Computed values

crystal & symmetry & case & method & remark & result \\
\hline
Ba₂GeAs₂ & P2₁/c & electron transport & HSE06 with spin–orbit coupling & - & 600 K Seebeck coefficient when doped to 1e+18 carriers per cubic centimeter -620 uV/K; 600 K Seebeck coefficient when doped to 1e+19 carriers per cubic centimeter -422 uV/K; 600 K Seebeck coefficient when doped to 1e+20 carriers per cubic centimeter -226 uV/K; 600 K Seebeck coefficient when doped to 1e+21 carriers per cubic centimeter -54 uV/K \\
CoGaCrO₄ & P4₁22 & at 300 kelvin & r2SCAN+U & - & cubic anharmonic force as a percentage of the harmonic force at classical thermal displacements 15; four-phonon scattering as a percentage of all scattering of heat-carrying phonons 4; wave-like tunneling share of κ_L in percent 2 \\
ordered AlSb₀.₅As₀.₅ & P4̄m2 & - & r2SCAN+rVV10 & - & mean linear expansion coefficient α at 1000 K 5.5 ppm/°C; mean linear expansion coefficient α at 1300 K 5.5 ppm/°C \\
Ba4Ga4SnSe12 & P-421c & - & r2SCAN+rVV10 and r2SCAN & - & C11 53.1 GPa; C12 34.0 GPa; C13 20.4 GPa; C33 72.7 GPa; C44 16.8 GPa; C66 22.8 GPa \\
K2Pb2O3 & I213 & electrons & HSE06 with spin–orbit coupling & - & 600 K Seebeck coefficient when doped to 1e+18 carriers per cubic centimeter -512 uV/K; 600 K Seebeck coefficient when doped to 1e+19 carriers per cubic centimeter -316 uV/K; 600 K Seebeck coefficient when doped to 1e+20 carriers per cubic centimeter -146 uV/K; 600 K Seebeck coefficient when doped to 1e+21 carriers per cubic centimeter -50 uV/K \\
ordered MgTe₀.₅S₀.₅ & I4̄2d & - & r2SCAN+rVV10 & - & formation energy from the elements -1.31 eV atom⁻¹ \\
Ba₂S₃ & I4₁md & - & r2SCAN+rVV10 & without LO-TO splitting & highest Γ-point phonon frequency 478 cm^-1 \\
Ba₂BiO₄ & P1 & p-type conduction & r2SCAN with spin–orbit coupling & The undoped crystal's own electrons and holes change the coefficient by 10 μV/K or more up to 10¹⁹ per cm³ at 300 K, up to 10²⁰ at 600 K and up to 10²⁰ at 900 K, and the second set's often at heavier doping and lower temperature too. Those values, of which some even have their sign reversed, hang on the gap, and on giving electrons and holes the same relaxation time. r2SCAN usually makes a gap too narrow. HSE06 gives these bands a gap of 0.59 eV & 300 K Seebeck coefficient when doped to 1e+18 carriers per cubic centimeter 118 uV/K; 300 K Seebeck coefficient when doped to 1e+19 carriers per cubic centimeter 333 uV/K; 300 K Seebeck coefficient when doped to 1e+20 carriers per cubic centimeter 153 uV/K; 300 K Seebeck coefficient when doped to 1e+21 carriers per cubic centimeter 21 uV/K \\
PbV₂O₆ (lead metavanadate) & C2/m & - & r2SCAN+rVV10 & - & linear strain along a (%) per 1% increase in volume 0.43; per cent change in b-axis length for a unit-cell volume change of 1 per cent 0.05; percent change in lattice parameter c per 1% change in volume 0.29 \\
Ba₂CoSi₂O₇ & C2/c & at 600 kelvin & r2SCAN+U & - & frequency at 50% cumulative lattice thermal conductivity 49 cm^-1; frequency at 90% cumulative lattice thermal conductivity 234 cm^-1 \\
CsSH (cesium hydrosulfide) & I4/m & p-type conduction & r2SCAN with spin–orbit coupling & - & 300 K Seebeck coefficient when doped to 1e+18 carriers per cubic centimeter 603 uV/K; 300 K Seebeck coefficient when doped to 1e+19 carriers per cubic centimeter 407 uV/K; 300 K Seebeck coefficient when doped to 1e+20 carriers per cubic centimeter 226 uV/K; 300 K Seebeck coefficient when doped to 1e+21 carriers per cubic centimeter 109 uV/K \\
CuPtRhS₄ & Imma & - & DFT (r2SCAN) & - & F_vib(50 K) 46 meV atom⁻¹; F_vib(100 K) 43 meV atom⁻¹; F_vib(200 K) 31 meV atom⁻¹; F_vib(298 K) 9 meV atom⁻¹; F_vib(600 K) -97 meV atom⁻¹; F_vib(1000 K) -297 meV atom⁻¹ \\